DFT results

PBEsol on r²SCAN+rVV10 geometries run on rutile TiO2, (110) film at +3% biaxial strain, space group Ima2, the ideal rutile cell's axes a ≤ b (remark: not checked against measurements) finished: mean Born dynamical charge of titanium in the a direction = 5.84 e, average Born effective charge of Ti along the b axis = 5.84 e, average dynamical effective charge of titanium in the c direction = 7.18 e, mean Born dynamical charge of oxygen in the a direction = -2.92 e, average Born effective charge of O along the b axis = -2.92 e, average dynamical effective charge of oxygen in the c direction = -3.59 e